DFT results

Formula & Space group & Case & Functional & Result \\
\hline
Au$_5$Cd & C2/m & - & r2SCAN & density 16.99 g/cm³; energy above competing phases 2 meV/atom; cohesive energy 3.13 eV/atom; states at Fermi level 0.27 per eV per atom \\
Hf$_2$BiP & P6$_3$/mmc & - & r2SCAN & phonon-limited resistivity at 300 K along the best direction in r2SCAN 32.17 μΩ cm; ratio of the highest to the lowest resistivity by direction in r2SCAN 1.08; phonon-limited resistivity at 77 K by Ziman's formula in r2SCAN 5.77 μΩ cm; rise of the phonon-limited resistivity with temperature at 300 K in r2SCAN 0.36 % per K; Drude lifetime of the electrons at 300 K in r2SCAN 24.7 fs; plasma energy in r2SCAN 2.45 eV \\
Cs$_2$AuBi & Cmcm & temperature: 600, doping: 19 & a relaxation time of 10 fs in r2SCAN & peak power factor with electrons at 600 K for 10 fs 35.6 μW/(cm K²); peak power factor with holes at 600 K for 10 fs 16.0 μW/(cm K²) \\
Y$_6$NiI$_{10}$ & P$\bar{1}$ & - & r2SCAN+rVV10 & net magnetic moment 0.00 μB per atom \\
SrMgSi & Pnma & - & r2SCAN & volume 25.4 Å³ per atom \\
Bi$_2$CoAlO$_6$ & R3 & - & r2SCAN+U & computed least direct gap 2.32 eV \\
Rb$_2$(N$_3$)Br & I4/mmm & - & r2SCAN & formation energy -0.77 eV per atom \\
ε-Fe$_3$Ge & - & - & phonons alone in PBEsol, with the spins held in order, at 300 K & phonon-limited mean free path of electrons at 300 K 8.9 nm; phonon-limited resistivity at 300 K 19.37 μΩ cm \\